[HSE06] hexagonal InNi₃, niobium incorporated on the indium sublattice (NbIn), 1 out of 6 (remark: doubtful): total magnetization of the cell = 8.81 μ_B
[SOGGA] InAgNi₄ in #216, neutral silver antisite on the indium site (AgIn), supercell size: 24 atoms (remark: doubtful): total magnetization of the cell = 1.449 μ_B
[HSE06] SnIr in #164, iron incorporated on the tin sublattice (FeSn), 1 out of 18 (remark: doubtful): total magnetization of the cell = 4.623 μ_B
[rVV10] AlSCl in #11, silicon incorporated on the aluminum sublattice (SiAl), 1 out of 8: total magnetization of the cell = 1 μ_B, largest on-site spin moment = 0.211 μ_B
[r²SCAN] V₂CaO₄ in #141, titanium incorporated on the vanadium sublattice (Ti_V), 1 out of 8: total magnetization of the cell = 1.013 μ_B, largest on-site spin moment = 1.956 μ_B
[rev-vdW-DF2] In3P2Sb in P3m1, neutral P interstitial, 48-atom cell (remark: doubtful): total magnetization of the cell = 0.002 μ_B, largest on-site spin moment = 0.000 μ_B
[PBEsol] ZnCd₅S₃Se₃ in #146, antimony incorporated on the selenium sublattice (SbSe) (site 3 of 3), 1 out of 12: total magnetization of the cell = 1 μ_B, largest on-site spin moment = 0.227 μ_B
[r²SCAN] Sb₃O₄Cl in #13, neutral antimony vacancy defect (VSb) (3-fold site), supercell size: 32 atoms: total magnetization of the cell = 1 μ_B, largest on-site spin moment = 0.142 μ_B